monoclinic hafnia in P2_1/c, C-vacancy pair (C_O–V_O), charge +1, spin 1/2, on the O site with 4 Hf at a mean 2.20 Å and the O site with 3 Hf at a mean 2.08 Å, about C1 symmetry, nucleus: O with 4 Hf at 2.13 to 2.31 Å, 2.65 Å from the atom with the most spin by PBEsol on HSE06 geometries (remark: this charge is never the stable one) => a_iso(¹⁷O) -26.0 MHz, axial component of the ¹⁷O hyperfine tensor, (A∥ − A_iso)/2 -12.3 MHz, spin density integrated over the atom's Voronoi cell 0.080 electrons
the reaction CF2CCHC(CF2)OH* → CF2CCHC(CF2)O* + H* on Al-terminated θ-CuAl2(001) by RPBE//rev-vdW-DF2 => forward barrier E_a,fwd, referenced to the adsorbed reactant 0.90 eV, transition-state energy relative to the gas-phase reactant -1.02 eV
a-InGaO (In:Ga = 1:2), O atom (of a hydroxyl; neighbours In at 2.16 Å (which has 6 O), In at 2.20 Å (5 O), Ga at 2.26 Å (6 O); H at 0.989 Å; 0.99 Å from the defect) at interstitial H (charge +1; as a hydroxyl; nearest metals Ga at 2.3 Å, In at 2.5 Å, In at 2.5 Å, Ga at 2.7 Å and Ga at 2.9 Å) by r²SCAN (remark: such values missed their lab check; a learned potential made the glass) => ¹⁷O quadrupole coupling C_Q (eQV_zz/h) -5.16 MHz, asymmetry parameter of the nuclear quadrupole interaction 0.82
amorphous InGaZnO_x (In/Ga/Zn molar ratio 1/1/2), O atom (neighbours Zn at 1.83 Å (which has 3 O), Ga at 1.85 Å (4 O), Zn at 1.95 Å (5 O); 3.48 Å from the defect) at an O vacancy (charge +2; the missing O was bonded to 1 Ga and 2 Zn; nearest metals Zn at 2.4 Å, Zn at 2.5 Å, Ga at 3.0 Å, Zn at 3.6 Å and Zn at 3.6 Å), spectrum broadened by 1 eV, photon energies calibrated using the experimental ZnO peak by r²SCAN with half a core hole (remark: not checked against measurements; a learned potential made the glass) => cross section at the 1st of 2 maxima in the O K-edge NEXAFS spectrum 0.95 Mb, oxygen K-edge photoabsorption cross section at peak 2 of 2 0.55 Mb